Calculated properties

When gaseous InCl2(NEtMe) (name: dichloro(ethylmethylamido)indium) is calculated with G0W0@ωB97X-D3(BJ)//ωB97X-D3(BJ) (remark: not checked against measurements), the ionisation energy of occupied level 14, counted from the highest, degenerate levels grouped is 16.3 eV, the ionisation energy of occupied level 15, counted from the highest, degenerate levels grouped is 19.8 eV, the ionisation energy of occupied level 16, counted from the highest, degenerate levels grouped is 21.7 eV, the ionisation energy of occupied level 17, counted from the highest, degenerate levels grouped is 23.7 eV, the ionisation energy of occupied level 18, counted from the highest, degenerate levels grouped is 24.3 eV and the ionisation energy of occupied level 19, counted from the highest, degenerate levels grouped is 24.4 eV. When the band of the O-H stretch of hydrogen-bonded OH bonded to Si (one mode per cell) at the reacting site before the step O-Hf(OMe)3* + H2S → O-Hf(OMe)2(SH)* + MeOH (earlier: Hf(OMe)4 monomer binds at O-H and loses OMe as MeOH) on Q³ α-cristobalite SiO2(101) surface (4.9 SiOH nm⁻²) (cell area 1.6 nm²) is calculated with GGA-PBEsol (remark: such values missed their lab check in r2SCAN+rVV10), the ω_harm is 3215 1/cm.